Task: estimate the r2SCAN meta-GGA result for Zr₄BN₂(311̄) surface (space group C2/m) (remark: on (31−1), O next to Zr, H to B and Zr).
Answer: DFT-r2SCAN reaction barrier for H₂O dissociation from the adsorbed molecular precursor 0.28 eV, r2SCAN saddle-point energy for H₂O dissociation -0.579 eV and r2SCAN final-state (FS) energy of H₂O split into neighbouring adsorbates -2.64 eV

Q: What does r2SCAN meta-GGA give for ZrTa₂AlC₂(101̄0) surface (space group P6₃/mmc) (remark: on (10−10), next to Ta)?
A: The DFT-r2SCAN reaction barrier for H₂O dissociation from the adsorbed molecular precursor is 0.37 eV and the r2SCAN saddle-point energy for H₂O dissociation is -0.409 eV.

Task: estimate the r2SCAN meta-GGA result for L12 Fe₃Ge(111) surface (remark: on (111), next to Fe).
Answer: DFT-r2SCAN reaction barrier for H₂O dissociation from the adsorbed molecular precursor 0.78 eV, DFT-r2SCAN reaction barrier for H₂O dissociation starting from the free molecule and clean surface 0.45 eV, r2SCAN final-state (FS) energy of H₂O split into neighbouring adsorbates -1.31 eV and r2SCAN saddle-point energy for H₂O dissociation 0.448 eV

Task: estimate the r2SCAN meta-GGA result for UAu₄(110) surface (space group I4/m) (remark: on (110), O next to U, H to Au and U).
Answer: DFT-r2SCAN reaction barrier for H₂O dissociation from the adsorbed molecular precursor 0.78 eV, DFT-r2SCAN reaction barrier for H₂O dissociation starting from the free molecule and clean surface 0.12 eV, r2SCAN final-state (FS) energy of H₂O split into neighbouring adsorbates -0.74 eV and r2SCAN saddle-point energy for H₂O dissociation 0.124 eV

Task: estimate the r2SCAN meta-GGA result for ZrVW(121) surface (space group Imma) (remark: on (121), O nearest to V and Zr, H to W).
Answer: DFT-r2SCAN reaction barrier for H₂O dissociation from the adsorbed molecular precursor 0.17 eV and r2SCAN saddle-point energy for H₂O dissociation -0.853 eV

Task: estimate the r2SCAN meta-GGA result for HoFe₂Ge₂(103) surface (space group I4/mmm) (remark: on (103), nearest to Ge and Ho).
Answer: DFT-r2SCAN reaction barrier for H₂O dissociation from the adsorbed molecular precursor 0.72 eV, r2SCAN final-state (FS) energy of H₂O split into neighbouring adsorbates -0.76 eV and r2SCAN saddle-point energy for H₂O dissociation -0.141 eV

Task: estimate the r2SCAN meta-GGA result for Rh₃CuZn₄(100) surface (space group I4/mmm) (remark: on (100), O next to Cu and Zn, H to Rh).
Answer: DFT-r2SCAN reaction barrier for H₂O dissociation from the adsorbed molecular precursor 0.70 eV, DFT-r2SCAN reaction barrier for H₂O dissociation starting from the free molecule and clean surface 0.32 eV, r2SCAN final-state (FS) energy of H₂O split into neighbouring adsorbates -0.68 eV and r2SCAN saddle-point energy for H₂O dissociation 0.323 eV

Task: estimate the r2SCAN meta-GGA result for the (111) surface of FeCo3 (space group Pm-3m) (remark: on (111), O next to Fe, H to Co and Fe).
Answer: DFT-r2SCAN reaction barrier for H₂O dissociation from the adsorbed molecular precursor 0.75 eV, DFT-r2SCAN reaction barrier for H₂O dissociation starting from the free molecule and clean surface 0.22 eV and r2SCAN saddle-point energy for H₂O dissociation 0.218 eV

Q: What does r2SCAN meta-GGA give for the (210) surface of NbVP (space group Pnma) (remark: on (210), next to Nb)?
A: The DFT-r2SCAN reaction barrier for H₂O dissociation from the adsorbed molecular precursor is 0.65 eV and the r2SCAN saddle-point energy for H₂O dissociation is -0.152 eV.

Q: What does r2SCAN meta-GGA give for LaRu₄B₄(130) surface (space group P4₂/n) (remark: on (130), O next to La, H to La and Ru)?
A: The DFT-r2SCAN reaction barrier for H₂O dissociation from the adsorbed molecular precursor is 0.12 eV and the r2SCAN saddle-point energy for H₂O dissociation is -0.94 eV.

Task: estimate the r2SCAN meta-GGA result for MnCo₄(121) surface (space group I4/m) (remark: on (121), O next to Co and Mn, H to Co).
Answer: DFT-r2SCAN reaction barrier for H₂O dissociation from the adsorbed molecular precursor 0.75 eV, DFT-r2SCAN reaction barrier for H₂O dissociation starting from the free molecule and clean surface 0.08 eV, r2SCAN final-state (FS) energy of H₂O split into neighbouring adsorbates -1.43 eV and r2SCAN saddle-point energy for H₂O dissociation 0.082 eV

Task: estimate the r2SCAN meta-GGA result for GdPb₃(111) surface (space group Pm3̄m) (remark: on (111), O next to Gd, H to Gd and Pb).
Answer: DFT-r2SCAN reaction barrier for H₂O dissociation from the adsorbed molecular precursor 1.00 eV, DFT-r2SCAN reaction barrier for H₂O dissociation starting from the free molecule and clean surface 0.20 eV, r2SCAN final-state (FS) energy of H₂O split into neighbouring adsorbates -0.40 eV and r2SCAN saddle-point energy for H₂O dissociation 0.201 eV

Q: What does r2SCAN meta-GGA give for HfVW(121) surface (space group Imma) (remark: on (121), O next to Hf, H to Hf and V)?
A: The DFT-r2SCAN reaction barrier for H₂O dissociation from the adsorbed molecular precursor is 0.20 eV and the r2SCAN saddle-point energy for H₂O dissociation is -0.92 eV.

Q: What does r2SCAN meta-GGA give for Pd₁₂Au₆Sn(0001) surface (space group R3̄) (remark: on (0001), next to Pd)?
A: The DFT-r2SCAN reaction barrier for H₂O dissociation from the adsorbed molecular precursor is 1.15 eV, the DFT-r2SCAN reaction barrier for H₂O dissociation starting from the free molecule and clean surface is 0.72 eV, the r2SCAN final-state (FS) energy of H₂O split into neighbouring adsorbates is 0.03 eV and the r2SCAN saddle-point energy for H₂O dissociation is 0.725 eV.

Q: What does r2SCAN meta-GGA give for HfZr₂N(010) surface (space group Cmc2₁) (remark: on (010), O next to Zr, H to Hf and Zr)?
A: The DFT-r2SCAN reaction barrier for H₂O dissociation from the adsorbed molecular precursor is 0.13 eV and the r2SCAN saddle-point energy for H₂O dissociation is -0.981 eV.

Task: estimate the r2SCAN meta-GGA result for ordered W₀.₈Mo₀.₂(310) surface (space group I4/m) (remark: on (310), O next to Mo and W, H to Mo).
Answer: DFT-r2SCAN reaction barrier for H₂O dissociation from the adsorbed molecular precursor 0.44 eV and r2SCAN saddle-point energy for H₂O dissociation -0.241 eV

Task: estimate the r2SCAN meta-GGA result for the (010) surface of HfNbB3 (space group Cmcm) (remark: on (010), O nearest to Nb, H to B).
Answer: DFT-r2SCAN reaction barrier for H₂O dissociation from the adsorbed molecular precursor 0.11 eV and r2SCAN saddle-point energy for H₂O dissociation -1.011 eV

Task: estimate the r2SCAN meta-GGA result for LuIn₂(131) surface (space group Cmmm) (remark: on (131), O next to Lu, H to In and Lu).
Answer: DFT-r2SCAN reaction barrier for H₂O dissociation from the adsorbed molecular precursor 0.49 eV and r2SCAN saddle-point energy for H₂O dissociation -0.429 eV

Task: estimate the r2SCAN meta-GGA result for the (112) surface of NbPtSi (space group Pnma) (remark: on (112), O next to Nb, H to Pt).
Answer: DFT-r2SCAN reaction barrier for H₂O dissociation from the adsorbed molecular precursor 0.48 eV and r2SCAN saddle-point energy for H₂O dissociation -0.524 eV

Task: estimate the r2SCAN meta-GGA result for the (112) surface of NdNiIn4 (space group Cmcm) (remark: on (112), O next to Nd, H to Nd and Ni).
Answer: DFT-r2SCAN reaction barrier for H₂O dissociation from the adsorbed molecular precursor 0.54 eV and r2SCAN saddle-point energy for H₂O dissociation -0.267 eV

Q: What does r2SCAN meta-GGA give for the (131) surface of C54 TiGe2 (space group Fddd) (remark: on (131), O next to Ti, H to Ge and Ti)?
A: The DFT-r2SCAN reaction barrier for H₂O dissociation from the adsorbed molecular precursor is 0.55 eV and the r2SCAN saddle-point energy for H₂O dissociation is -0.495 eV.

Task: estimate the r2SCAN meta-GGA result for ZrGa₂(010) surface (space group Cmmm) (remark: on (010), O next to Zr, H to Ga and Zr).
Answer: DFT-r2SCAN reaction barrier for H₂O dissociation from the adsorbed molecular precursor 0.91 eV, DFT-r2SCAN reaction barrier for H₂O dissociation starting from the free molecule and clean surface 0.11 eV, r2SCAN final-state (FS) energy of H₂O split into neighbouring adsorbates -0.99 eV and r2SCAN saddle-point energy for H₂O dissociation 0.113 eV

Q: What does r2SCAN meta-GGA give for Zr₃N(112̄3) surface (space group R3̄c) (remark: on (11−23), nearest to Zr)?
A: The DFT-r2SCAN reaction barrier for H₂O dissociation from the adsorbed molecular precursor is 0.10 eV.

Q: What does r2SCAN meta-GGA give for Ac₂Ir₃Sn₅(010) surface (space group Ibam) (remark: on (010), O next to Ac, H to Ac and Ir)?
A: The DFT-r2SCAN reaction barrier for H₂O dissociation from the adsorbed molecular precursor is 0.46 eV and the r2SCAN saddle-point energy for H₂O dissociation is -0.306 eV.

Task: estimate the r2SCAN meta-GGA result for Hf₃TiN(111̄) surface (space group C2/m) (remark: on (11−1), nearest to Hf).
Answer: DFT-r2SCAN reaction barrier for H₂O dissociation from the adsorbed molecular precursor 0.03 eV and r2SCAN saddle-point energy for H₂O dissociation -1.071 eV

Q: What does r2SCAN meta-GGA give for the (11-21) surface of ZrCoSn (space group P-62m) (remark: on the ZrCo side of (11−21), O next to Zr, H to Co and Zr)?
A: The DFT-r2SCAN reaction barrier for H₂O dissociation from the adsorbed molecular precursor is 0.40 eV, the r2SCAN final-state (FS) energy of H₂O split into neighbouring adsorbates is -2.38 eV and the r2SCAN saddle-point energy for H₂O dissociation is -0.519 eV.

Task: estimate the r2SCAN meta-GGA result for K₂InBi(110) surface (space group Pbcm) (remark: on (110), O next to K, H to Bi and K).
Answer: DFT-r2SCAN reaction barrier for H₂O dissociation from the adsorbed molecular precursor 0.51 eV and r2SCAN saddle-point energy for H₂O dissociation -0.203 eV

Q: What does r2SCAN meta-GGA give for Zr₃Cu₄Ge₂(112̄1) surface (space group P6̄2m) (remark: on the Cu side of (11−21), O next to Zr, H to Cu and Zr)?
A: The DFT-r2SCAN reaction barrier for H₂O dissociation from the adsorbed molecular precursor is 0.33 eV, the r2SCAN saddle-point energy for H₂O dissociation is -0.808 eV and the r2SCAN final-state (FS) energy of H₂O split into neighbouring adsorbates is -3.32 eV.

Task: estimate the r2SCAN meta-GGA result for Nb₃B₃C(010) surface (space group Cmcm) (remark: on the Nb side of (010), O nearest to Nb, H to B).
Answer: DFT-r2SCAN reaction barrier for H₂O dissociation from the adsorbed molecular precursor 0.09 eV and r2SCAN saddle-point energy for H₂O dissociation -0.753 eV

Task: estimate the r2SCAN meta-GGA result for Ni₃PdSi₄(012) surface (space group P2₁/m) (remark: on (012), nearest to Si).
Answer: DFT-r2SCAN reaction barrier for H₂O dissociation from the adsorbed molecular precursor 0.39 eV and r2SCAN saddle-point energy for H₂O dissociation -0.158 eV

Q: What does r2SCAN meta-GGA give for NiAs-type CuSn(112̄2) surface (remark: on (11−22), nearest to Cu and Sn)?
A: The DFT-r2SCAN reaction barrier for H₂O dissociation from the adsorbed molecular precursor is 1.22 eV, the DFT-r2SCAN reaction barrier for H₂O dissociation starting from the free molecule and clean surface is 0.87 eV, the r2SCAN final-state (FS) energy of H₂O split into neighbouring adsorbates is 0.27 eV and the r2SCAN saddle-point energy for H₂O dissociation is 0.871 eV.

Q: What does r2SCAN meta-GGA give for Hf₂Ti₃Ge₄(100) surface (space group P2₁/c) (remark: on (100), O next to Hf and Ti, H to Ge and Ti)?
A: The DFT-r2SCAN reaction barrier for H₂O dissociation from the adsorbed molecular precursor is 0.20 eV and the r2SCAN saddle-point energy for H₂O dissociation is -0.995 eV.